Calculated properties

formula & space group & system & functional & surface energy γ [J/m2] \\
\hline
tetragonal AuO2 & P42/mnm & (110) surface plane & DFT-r2SCAN & 0.67 \\
orthorhombic Lu4Sb3Se & Cmmm & (201) surface plane & DFT-r2SCAN & 0.55 \\
cubic HgPtMg2 & Fm-3m & (111) surface plane & DFT-r2SCAN & 0.87 \\
trigonal RuSi3B4C3 & P3m1 & (0001) surface plane & DFT-r2SCAN & 3.30 \\